{"compound": "antiperovskite Mn3SnN", "space_group": "No. 221", "method": "DFT-r2SCAN", "volumetric mass density [g/cm3]": 7.24, "atomization energy per atom [eV per atom]": 3.88, "electronic DOS g(EF) [per eV per atom]": 0.317}
{"compound": "NbInSn", "space_group": "No. 127", "method": "DFT-r2SCAN", "cell volume per atom [Å³/atom]": 23.9}
{"compound": "Ca2SnI3", "space_group": "No. 156", "system": "gap: HSE06, wavelength: 589, thickness: 500", "method": "r2SCAN+rVV10 with independent particles and HSE06's gap, at long wavelengths", "n(0) (IPA)": 2.47, "IPA birefringence Δn(0) in the static limit": 0.248}
{"compound": "Sr2Y2CP2", "space_group": "C2/m", "method": "DFT-r2SCAN", "volumetric mass density [g/cm3]": 3.56, "E_hull (compound itself excluded from the hull) [meV atom⁻¹]": 71, "atomization energy per atom [eV per atom]": 4.80, "electronic DOS g(EF) [per eV per atom]": 0.21}